* Si vacancy close to the SiO2/strained Si0.75Ge0.25(110) interface (in-plane lattice constant of Si), z = 4.7 Å into Si0.75Ge0.25, with z = 0 at interface 1, site surrounded by 1 Ge and 3 Si nearest neighbours: DFT-HSE06 (remark: one site in one model; this method missed its lab check) trap energy ET − EV for the 0/-1 transition, with respect to the Si0.75Ge0.25 valence band 0.64 eV, energy from the 0/-1 defect transition level up to the Si0.75Ge0.25 CBM 0.26 eV, ε(0/-1) − E_VBM, a-SiO2 4.46 eV, depth of the (0/-1) defect level below the conduction band edge of amorphous SiO2 3.02 eV, trap energy ET − EV for the -1/-2 transition, with respect to the Si0.75Ge0.25 valence band 0.85 eV, energy from the -1/-2 defect transition level up to the Si0.75Ge0.25 CBM 0.05 eV